Compound; Space group; Case; Method; Remark; Result
α-cristobalite SiO2(101) with 4.9 single silanols per nm²; -; "Zr atom (in C16H42N4Zr; bonded to 4 N, and to O of the surface) of reacted Zr(NEt2)4 (turned into C16H42N4Zr (with H2 from the slab, on O)), coverage 0.61 per nm²"; HSE06 ΔSCF on r2SCAN+rVV10 geometries; "not checked against measurements; other products may be lower; less sure for a transition metal in a compound"; core-level Zr 3d5/2 binding-energy shift (relative to Zr bonded to 4 N in gaseous Zr(NEt2)4) 1.91 eV
GaAs; -; substitutional bismuth on the arsenic site, uncharged; PBEsol (partly with r2SCAN force constants) + T-matrix and Boltzmann transport; the same calculation in r2SCAN missed its lab check; "κ_lat(300 K) at a defect concentration of 1×10¹⁷ cm⁻³ 35.8 W/m-K; 300 K lattice thermal conductivity at a defect density of 1E18 cm-3 35.1 W/m-K; lattice thermal conductivity at 300 K for a defect concentration of 1 × 10¹⁹ cm⁻³ 30.9 W/m-K; k_ph (300 K, defect conc. 1e20 cm⁻³) 20.7 W/m-K; lattice thermal conductivity at 300 K for a defect concentration of 1 × 10²¹ cm⁻³ 9.21 W/m-K"
gas-phase reaction InH2(iBu) → InH + isobutane; -; -; ωB97M-V//PBE0-D3(BJ); not checked against measurements; "ΔrH(298 K) -19.9 kJ/mol; reaction Gibbs free energy at 298 K and 1 bar -57 kJ/mol; reaction Gibbs free energy at 500 K and 1 bar -83 kJ/mol; reaction Gibbs free energy at 700 K and 1 bar -108 kJ/mol"
gaseous SnCl2(py); -; name: dichloro(pyridine)tin; B2GP-PLYP-D3(BJ)//ωB97X-D3(BJ); not checked against measurements; "vertical ionization energy 8.77 eV; adiabatic ionisation potential (AIP) 8.21 eV; vertical electron affinity (VEA) 0.40 eV; adiabatic electron affinity E_ea 0.90 eV; vertical photodetachment energy of the anion 1.22 eV"
beta-Ga2O3; C2/m; N on O's site next to interstitial Ga, charge +2, on the Ga site with 4 O at 1.84 to 1.87 Å and the O site with 3 Ga at 1.84 to 1.94 Å; r²SCAN; such values missed their lab check, which had only other elements; "initial-state Ga 2p core-level binding energy shift relative to the pristine crystal for an atom 1.3 Å from the defect center 0.88 eV; initial-state Ga 2p core-level binding energy shift relative to the pristine crystal for an atom 1.4 Å from the defect center 1.26 eV; initial-state Ga 2p core-level binding energy shift relative to the pristine crystal for an atom 2.7 Å from the defect center 0.51 eV; initial-state Ga 2p core-level binding energy shift relative to the pristine crystal for an atom 2.8 Å from the defect center 0.50 eV; initial-state Ga 2p core-level binding energy shift relative to the pristine crystal for an atom 3.6 Å from the defect center 0.96 eV; initial-state Ga 2p core-level binding energy shift relative to the pristine crystal for an atom 3.8 Å from the defect center 1.47 eV"
H-terminated Si(110) (one H per surface Si atom); -; etch step (*Si)(*SiH)2SiH + CF2(g) → (*Si)(*SiH)SiH-CF2-*SiH (CF2 inserting into the Si-Si chain bond), simulation box with 1.25 nm² in-plane area; r2SCAN+rVV10; -; "Si-C distance at the transition state (a bond that the reaction forms, shorter of two) 1.91 Å; Si-C distance at the transition state (a bond that the reaction forms, longer of two) 2.52 Å; scissile Si–Si bond length in the transition-state geometry 2.62 Å"
aqueous-phase reaction H₂O₂ + Si(CH₃)₃(OSi(OH)₃) → Si(CH₃)₃(OOH) + Si(OH)₄; -; 1 M undissociated species in pure water, implicit solvent only; ωB97M-V/C-PCM//B3LYP-D4; checked against only a few measurements; reaction Gibbs energy Δ_rG at 25 °C 18.8 kJ/mol
gaseous MoCl5(NHMe); -; name: pentachloro(methylamido)molybdenum; binary-encounter-Bethe (BEB) theory on Hartree-Fock orbitals with an ωB97M-V threshold; "not checked against measurements; Hartree-Fock's electronic state may differ from DFT's"; "total electron-impact ionization cross section Q_ion(100 eV) 23.0 Å²; total electron-impact ionization cross section Q_ion(200 eV) 18.2 Å²; total electron-impact ionization cross section Q_ion(500 eV) 10.6 Å²; total electron-impact ionization cross section Q_ion(1000 eV) 6.41 Å²"
Mo native oxide, modeled as a-MoO₃ with 4.1 OH/nm²; -; "reaction [C6H6N]* + HfCl4 → Cl* + [C6H6N]HfCl3 at a full inhibitor layer of aniline (bound by aniline + OH* → C6H6N* + H2O; 2.7 per nm²), A = 1.46 nm², P = 10 Pa"; transition-state theory on rev-vdW-DF2//r2SCAN+rVV10; "not checked against measurements; from a constrained structure, not a true saddle; one patch of a glass that a learned potential made; the products lie above the transition state; with estimated vibrations"; log k (base 10, k in s⁻¹) for the surface reaction from the adsorbed state at 250 °C -2.2
amorphous multicomponent oxide with In, Ga and Zn cations in a mole ratio of 3:1:2; -; "Zn atom (bonded to 4 O; 3.59 Å from the defect) at an O vacancy holding two H (charge 0; as two H on metals; the missing O was bonded to 4 In; nearest metals In at 1.9 Å, In at 2.2 Å, In at 2.4 Å, In at 2.4 Å and Ga at 3.4 Å)"; LAK on r2SCAN geometries; "such values missed their lab check; a learned potential made the glass"; ⁶⁷Zn quadrupolar coupling constant C_Q -26.6 MHz
beta-Pd₃Mg; -; -; r2SCAN+SOC; not checked against measurements; (ħω_p)² 34.1 eV²
Si dangling bond (backed by three O) with added H near the interface of nitrided SiO2 on Si(001); -; at a depth of 5.9 Å in amorphous SiO₂ from interface 1; HISS; "one site in one model; a lower structure may be missing; the same calculation in HSE06 missed its lab check"; passivation reaction energy referenced to molecular H₂ (E_F at Si mid-gap, negative = exothermic) -1.93 eV
loss of one O atom from adsorbed MoOCl₄ to the Mo(110) surface, leaving MoCl₄* and O*, at a C₂H₅ precoverage of 3.6 per nm²; -; slab area 1.12 × 10⁻¹⁴ cm² per cell; harmonic transition-state theory on r2SCAN+rVV10//rev-vdW-DF2; "the same calculation in rev-vdW-DF2 missed its lab check on clean surfaces' barriers; the layer rearranges into a higher form than its reference, and a lower one may exist; an adsorbed state may be short-lived; it may split as it lands; the barrier may be too high, as the path starts above the reactants' lowest state; may be too fast, as any rise to the separated fragments isn't counted"; "log10 of the rate constant of the forward reaction in s⁻¹ at 200 °C 8.1; log10 of the rate constant of the forward reaction in s⁻¹ at 300 °C 8.9; log10 of the rate constant of the forward reaction in s⁻¹ at 400 °C 9.5"
gas-phase reaction e + Sb(CF₃)₂ → CF₃⁺ + Sb(CF₃) + 2e; -; -; r2SCAN-D4//ωB97X-D3(BJ); not checked against measurements; 0 K thermochemical threshold energy 11.17 eV
surface step CH₂CH* + O* → CH₂C* + OH* on the (111) face of platinum; -; -; harmonic transition-state theory on rev-vdW-DF2; this method missed its lab check on barriers; "base-10 logarithm of the per-site forward rate constant in s⁻¹ at 200 °C and unit coverages 0.2; base-10 logarithm of the per-site forward rate constant in s⁻¹ at 300 °C and unit coverages 2.6; base-10 logarithm of the per-site forward rate constant in s⁻¹ at 400 °C and unit coverages 4.2; log10 of the reverse reaction rate per site in s⁻¹ at unit coverages and 300 °C 0.4"
clean (110) surface of tungsten; -; "tetrakis(dimethylamido)molybdenum adsorbed on a full inhibitor layer of (dimethylamino)trimethylsilane (bound by SiMe3(NMe2) → SiC5H14N* + ½ H2; 2.0 per nm²), less one molecule per cell,, 1.48 nm² of surface per supercell"; r2SCAN+rVV10; -; "closest approach of the molecule's N to any surface W atom 2.16 Å; closest approach of the molecule's Mo to any surface W atom 2.69 Å; precursor Mo height above the top non-hydrogen atom of the undisturbed layer -2.6 Å; Bader net charge of the adsorbate -0.84 e"
the reaction SiH3CH3* → SiH2CH3* + H* on Si-terminated TiSi(210) (axes b < c < a); -; -; rev-vdW-DF2; not checked against measurements; reaction energy relative to isolated adsorbed species, without coadsorbate interactions -0.16 eV
CH₃CH(CH₃)NCH adsorbed on the Ni (111) facet; -; -; r2SCAN+rVV10//rev-vdW-DF2; the same calculation in rev-vdW-DF2 missed its lab check; ΔE_f (vs. CH₄(g), NH₃(g), H₂(g)) 3.14 eV
dissociative electron capture by gaseous HfCl₃(OAc) to give HfCl₂(OAc) + Cl⁻; -; -; ωB97M-V//ωB97X-D3(BJ); not checked against measurements; 0 K thermochemical threshold energy 1.62 eV
chlorinated monoclinic HfO2(-111), with 2.3 terminal Cl and 6.9 bridging Cl per nm²; -; etch step *HfCl3 + *O + HF(g) + H2O(g) → *HfCl3-F + *O-H + H2O(g) (HF splitting its H-F bond over HfCl3 and O, with H2O as the proton's relay), 1.31 nm² cell; RPBE//r2SCAN+rVV10; "not checked against measurements; includes the strain of a crowded layer"; "net reaction energy including product desorption, relative to the separated reactants 0.97 eV; lowest reaction energy found among the sites, separated reactants to separated products 0.43 eV"
ZrSiO₄; I4₁/amd; substitutional tin on the zirconium site; DD-RSH-CAM; this charge state isn't settled; "closest tin–oxygen distance, charge state +2 2.01 Å; distance of the Sn atom from the lattice site, charge +2 0.29 Å; closest tin–oxygen distance, charge state +1 2.06 Å; distance of the Sn atom from the lattice site, charge +1 0.15 Å; closest tin–oxygen distance, charge state 0 2.11 Å; distance of the Sn atom from the lattice site, charge 0 0.00 Å"
unsupported (111) nanosheet comprising 6 cationic layers of orthorhombic Pca21-Hf₀.₅Zr₀.₅O₂; -; polar along c, Hf and Zr ordered in alternate layers, positive face carrying 1 extra OH⁻ and negative face 1 extra H⁺ per 45 Å²; r2SCAN on r2SCAN+rVV10 geometries; not checked against measurements; "surface energy (mean of both faces, relative to the crystal and free H2O at 0 K) 1.01 J m⁻²; E_rel w.r.t. monoclinic P21/c bulk and H₂O(g) at 0 K 293.5 meV per cation; ΔE_bulk of the parent phase relative to the m-phase (P21/c) 54.6 meV per cation; ΔE per surface charge pair added by H₂O uptake, vs. the bare slab (negative if favorable) -2.443 eV"
non-polar orthorhombic (Pbcn) Hf0.5Zr0.5O2 with Sc on 12.5% of the cation sites and Nb on 12.5% of the cation sites; -; stress-free, one quasi-random Hf12Zr12Sc4Nb4O64 cell; HSE06 on r2SCAN+rVV10 geometries; not checked against measurements; energy relative to the polar orthorhombic Pca2_1 phase -14.4 meV per formula unit
amorphous multicomponent oxide with In, Ga and Zn cations in a mole ratio of 2:1:1; -; "O atom (bonded to 2 In and 2 Zn; 2.93 Å from the defect) at interstitial H (charge -1; as H on metal; nearest metals In at 1.8 Å, Ga at 2.6 Å, Zn at 2.7 Å, Zn at 2.7 Å and In at 2.7 Å)"; HSE06 on r2SCAN geometries; "such values missed their lab check; a learned potential made the glass; usually not the lowest form at this charge; includes a lasting rearrangement of the glass"; NQCC C_Q for ¹⁷O 1.13 MHz
gas-phase reaction InH2Ph → InH + C6H6; -; -; transition-state theory on CCSD(T)//PBE0-D3(BJ); not checked against measurements; "log10 of the high-pressure-limit unimolecular rate constant k∞ in s⁻¹ at 200 °C -11.3; log10 of the high-pressure-limit unimolecular rate constant k∞ in s⁻¹ at 300 °C -7.0; log10 of the high-pressure-limit unimolecular rate constant k∞ in s⁻¹ at 400 °C -3.9"
clean Ta-terminated Ta₂Si(110) surface (CuAl₂-type structure); -; termination whose next layer down is (Si) at a depth of 0.75 Å, minimal surface unit cell; r²SCAN; "not checked against measurements; a lower electronic state was found but not used"; interband reflection probability of electrons 0.11
Y,Si-codoped polar orthorhombic (Pca2_1) HfO₂ with Y on 12.5% and Si on 6.25% of the cation sites and compensating vacancies on 3.12% of the O sites; -; zero pressure, one Hf₂₆Y₄Si₂O₆₂ SQS; r2SCAN+rVV10; the polar phase is strongly distorted; "mean strain-clamped static permittivity, electronic plus ionic 25.8; low-frequency dielectric constant along [100], the long axis, at constant strain 18.8; static dielectric constant along b at fixed strain 25.5; ε_33^S (static, polar axis c) 33.0"
amorphous multicomponent oxide with In, Ga and Zn cations in a mole ratio of 4:1:1; -; "O atom (bonded to 2 In and 1 Ga; 4.00 Å from the defect) at an O vacancy holding one H (charge +1; as H on metal; the missing O was bonded to 4 In; nearest metals In at 2.0 Å, In at 2.1 Å, In at 2.2 Å, In at 2.8 Å and In at 3.7 Å)"; LAK on r2SCAN geometries; "such values missed their lab check; a learned potential made the glass"; NQCC C_Q for ¹⁷O 4.95 MHz
pristine cobalt (0001) substrate; -; "surface Co atom (bonded to 9 Co, and to 2 C of the adsorbate; 0.1 Å above the adsorbate-free surface's top heavy atom) beside intact adsorbed hexafluorobutadiene, surface coverage 1.19 nm⁻²"; PBEsol ΔSCF on r2SCAN+rVV10 geometries; "its lab check passed, but had no case like this; its calibration, in a metal, may not carry over; about the mean of a spin-split line"; Co 2p3/2 binding energy (referenced to the Fermi level, calibrated to one measured line) 778.49 eV
TiI₄/β-Si₃N₄(0001) with 6.0 NH₂ and 6.0 NH per nm²; -; associative (non-dissociative) adsorption at 0.67 nm⁻²; rev-vdW-DF2//r2SCAN+rVV10; "not checked against measurements; a bond of the surface opens"; binding energy to the surface (negative if bound) -0.61 eV
clean (0001) surface of ruthenium; -; "reaction MoO2Cl2 → MoOCl2* + O* at a full inhibitor layer of acetylacetone (enol) (bound by Hacac → C5H7O2* + ½ H2; 2.5 per nm²), 1.57 nm² of surface per supercell"; r2SCAN+rVV10; "not checked against measurements; the inhibitors move aside, over an unknown barrier"; "transition-state energy referenced to the reactants at infinite separation -0.48 eV; E_TS − E_IS, with the adsorbed state as initial state (IS) 0.72 eV; change in transition-state energy due to the inhibitor (inhibited − uninhibited, most favorable site on each) 2.59 eV; reaction energy from the separated reactants to the adsorbed products -0.87 eV"
GaInZnO₄; R3m; substitutional zirconium on the zinc site, ordered structure, charge state +2, phonon-carrier scattering neglected, defect concentration 1×10²⁰ cm⁻³, directionally averaged; PBEsol (partly with r2SCAN force constants) + T-matrix and Boltzmann transport; "the same calculation in r2SCAN missed its lab check on dopants that give free carriers; the defect's scattering is probably a little low; the real, disordered material conducts heat much less well; probably a little high, from the phonon mesh"; "suppression of the phonon thermal conductivity at 300 K 11 %; added lattice thermal resistivity Δ(1/κ_L) at 300 K 5.4 m K/kW"